DFT results

| crystal | symmetry | case | method | result |
|---|---|---|---|---|
| Fe3As2 | No. 164 | - | PBEsol+SOC | net moment 0.17 μB per atom |
| PdPtLa2P2 | No. 187 | -1% biaxial strain parallel to (0001) | r²SCAN | volume 20.9 Å³ per atom |